Calculated properties

## monoclinic ordered Mg0.8Zn0.2S0.4Te0.4Se0.2 (Cm)
r2SCAN meta-GGA results
conduction-band effective mass: 0.23 mₑ

## rhombohedral Bi2Au3Rb2Cs (R-3m)
HSE06 hybrid DFT results
conduction-band effective mass: 0.31 mₑ